DFT results

amorphous HfO2 with 6.7 OH per nm², N atom (in C8H25N4Sn; bonded to 2 C and Sn) of reacted Sn(NMe2)4 (turned into C8H25N4Sn (with H from the slab, on Hf and O)), coverage 0.84 per nm² by r2SCAN ΔSCF on r2SCAN+rVV10 geometries (remark: not checked against measurements; one small patch, and a learned potential made the glass; other products may be lower) → N 1s core-level shift (CLS) referenced to N with 2 C and one Sn as bonded neighbors in the isolated Sn(NMe2)4 molecule -0.90 eV, initial-state shift ΔE_init(N 1s) relative to N bonded to 2 C and Sn in a free Sn(NMe2)4 molecule -0.12 eV, final-state (screening) part of the N 1s shift (relative to N bonded to 2 C and Sn in gaseous Sn(NMe2)4) -0.78 eV